{"compound": "Sc2I2Br", "space_group": "C2/m", "method": "r2SCAN + spin-orbit coupling", "valence spin splitting [meV]": 0.00, "valence spin splitting coefficient α [eV Å]": 0.00, "conduction spin splitting [meV]": 0.00, "conduction spin splitting coefficient α [eV Å]": 0.00}